First-principles data

Calculations on tetragonal barium titanate (110) grown on calcium fluoride (110) with r2SCAN+rVV10 with HSE06 band edges yield a valence offset (film less substrate) of 3.11 eV and a conduction offset (film less substrate) of -3.10 eV.
Calculations on zirconium digermanide (021) on a hexagonal carbon (0001) substrate with r2SCAN+rVV10 yield a work of separation of 0.34 J/m², a shortest distance across of 3.29 Å and a contact potential of 0.42 eV.
With r²SCAN, we obtain for a film of nickel disilicide on H-terminated diamond (111) an interface energy of 0.13 J/m².
With r2SCAN with HSE06 band edges, we obtain for a film of rhenium monosilicide on indium arsenide (110) (remark: this method failed its lab check) an electron barrier of -0.59 eV and a hole barrier of 0.84 eV.